Computed values

We ran DFT (PBE) on a sheet of CrGeTe3 (-1.2% biaxial strain in its plane) and found that its maximum local spin moment is 2.953 μB.
When tetra-auricupride (AuCu) (at 6 gigapascals) is calculated with DFT-LDA, the electronic DOS in a window of about ±0.2 eV centered on the Fermi energy is 0.309 states/eV per atom, the average Fermi velocity is 10.76 10⁵ m/s, the directionally averaged bare plasma frequency is 8.250 eV, the ωp (basal plane) is 8.236 eV, the free-carrier plasma energy in the c direction is 8.276 eV and the ρ0λ averaged over transport directions is 8.274 10⁻¹⁶ Ω m².
When MoCr3 [Cmmm, No. 65] is calculated with SevenNet-l3i5 (machine-learned potential), the average volume per atom is 12.8 Å3/atom.
When B2NP [C2/m, No. 12] is calculated with vdW-DF-cx, the mh* (harmonic average over directions) is 0.585 m_0.
When W3MoS3Se5 [Cm] is calculated with PBE+D3(BJ), the distance from sulfur to the closest atom in its first coordination shell is 2.406 Å and the longest S–neighbour distance in the first coordination sphere is 2.418 Å.
When PtGe [Pm-3m] is calculated with DFT (PBE), the density is 13.68 g/cc, the mean nearest-neighbour (NN) spacing is 2.764 Å, the unit-cell parameter a is 3.191 Å and the mean distance between the platinum site and the 8 closest atoms is 2.764 Å.
We ran PET-OMAD-S+D3(BJ) (machine-learned potential) on ordered HfS1.5Se0.5 [P3m1, No. 156] (at 2 gigapascals) and found that its average volume per atom is 20.0 Å3/atom.
We ran DFT (PBE) on CoNi2Al [R-3m] and found that its electronic DOS in a window of about ±0.2 eV centered on the Fermi energy is 0.973 states/eV per atom, its average Fermi velocity is 2.882 10⁵ m/s, its spin polarization near the Fermi level is -46.25 % and its maximum local spin moment is 1.755 μB.
We ran PBE+U on Na2ScCoF7 [C2/m] and found that its unit-cell parameter a is 10.68 Å, its unit-cell parameter b is 10.72 Å, its c lattice constant is 7.457 Å and its β (conventional cell) is 134.0 °.
When titanium mononitride is calculated with revTPSS, the electronic DOS in a window of about ±0.2 eV centered on the Fermi energy is 0.410 states/eV per atom and the average Fermi velocity is 7.269 10⁵ m/s.
When AuAl [P4/mmm] (on the lattice of AuIn) is calculated with DFT (r2SCAN), the electronic DOS in a window of about ±0.2 eV centered on the Fermi energy is 0.313 states/eV per atom and the average Fermi velocity is 11.76 10⁵ m/s.
We ran HSEsol on Ge2BiAsTe5 [P3m1, No. 156] (using the Ge2SbAsTe5 cell parameters) (remark: doubtful: the step to a band edge, which was taken from another method's bands, may not hold here) and found that its computed energy gap is 0.50 eV.
When ScGe2BiO6 [Amm2, No. 38] is calculated with DFT (PBEsol), the formation energy is -1.58 eV/atom.
When ordered InGa0.5Al0.5O3 [P-6m2, No. 187] is calculated with PBE+D3(BJ), the computed energy gap is 1.57 eV.
We ran PET-MAD-S 1.6 (machine-learned potential) on Pb2TiSnO6 [Fm-3m, No. 225] (uniaxial strain ε = -1% along [110]) and found that its average volume per atom is 12.8 Å3/atom.
We ran GFN1-xTB (tight binding) on SnSi4 [R3m] (-1.2% biaxial strain in the (0001) plane) and found that its energy relative to the unstrained structure is 3.211 meV per atom and its direction-averaged in-plane stress σip (positive for tension) is -1.749 GPa.
We ran PET-OMat-S (machine-learned potential) on CsCl-type HgMn [Pm-3m] (+0.5% uniaxial strain along [001]) and found that its energy relative to the unstrained structure is 0.050 meV per atom and its uniaxial stress (tension positive) is 0.123 GPa.
When ZrTi2VC4 [Pmmm] is calculated with PET-MAD-S 1.6 (machine-learned potential), the wavenumber of the lowest-lying optical phonon at the Brillouin zone centre (negative if imaginary) is 141.5 1/cm.
We ran mBJ on ordered AlP0.5As0.5 [P3m1, No. 156] (ε = -2.4% along [0001], all other strain components zero) and found that its computed Eg (direct) is 2.546 eV.
We ran PET-OMAD-S (machine-learned potential) on Zn3GaN [Pm-3m, No. 221] and found that its formation energy is 0.33 eV/atom.
When CuZn4O5 [R3m, No. 160] is calculated with MACE-MPA-0 (machine-learned potential), the wavenumber of the lowest-lying optical phonon at the Brillouin zone centre (negative if imaginary) is 46.13 1/cm.
When Ta8Nb2C5 [C2/m] is calculated with DFT (PBEsol) (remark: doubtful: the average over energy may be far from the value at the Fermi level itself, and can even change the other way), the electronic DOS in a window of about ±0.4 eV centered on the Fermi energy is 0.324 states/eV per atom.
We ran CHGNet 0.3.0 (machine-learned potential) on TiCoNiSi6 [I4mm, No. 107] (uniaxial strain ε = +1.5% along [100]) and found that its energy relative to the unstrained structure is 0.913 meV per atom and its uniaxial stress (tension positive) is 1.348 GPa.
When ordered In0.75Ga0.25P0.25As0.75 [R3m, No. 160] is calculated with LAK, the computed energy gap is 0.42 eV.
We ran PBE+D3(BJ) on VSnS2Se2 [P3m1, No. 156] and found that its average volume per atom is 21.4 Å3/atom.
We ran DFT (PBE) on inverse Heusler Mn2CoSi and found that its unit-cell parameter a is 5.618 Å, its density is 7.374 g/cc and its mean nearest-neighbour (NN) spacing is 2.433 Å.
We ran DFT (PBEsol) on fluorite-type nickel disilicide (ε = +3.6% along [001], all other strain components zero) and found that its wavenumber of the lowest-lying optical phonon at the Brillouin zone centre (negative if imaginary) is 286.2 1/cm.
When CuPd2AuSn2 [P-3m1] (at 10 GPa) is calculated with optB88-vdW, the electronic DOS in a window of about ±0.2 eV centered on the Fermi energy is 0.240 states/eV per atom.
We ran SevenNet-l3i5 (machine-learned potential) on CsP4F13 [I-4, No. 82] (uniaxial strain ε = -1.5% along [001]) and found that its energy relative to the unstrained structure is 0.164 meV per atom and its uniaxial stress (tension positive) is -0.186 GPa.
When AgCu2In [F-43m, No. 216] (at 2 gigapascals) is calculated with DFT-LDA, the electronic DOS in a window of about ±0.2 eV centered on the Fermi energy is 0.267 states/eV per atom and the average Fermi velocity is 12.84 10⁵ m/s.
When PbHgTe2 [R-3m, No. 166] (at 2 gigapascals) is calculated with DFT (PBE), the computed energy gap is 0.00 eV.
When AlB3N4 [Imm2, No. 44] is calculated with GFN1-xTB (tight binding) (remark: doubtful: it relaxed to a cell whose proportions differ from the given one's by over 8%), the average volume per atom is 11.6 Å3/atom.